SiC (carborundum) [P-6m2], [1-100] axis strained uniaxially by +2% by r2SCAN+rVV10 → average Poisson strain -0.387 %
titanium tin oxide (Ti3SnO8) [Immm] by DFT (PBEsol) → mean electronic dielectric constant ε_∞ 6.818, long-wavelength index of refraction (isotropic average) 2.611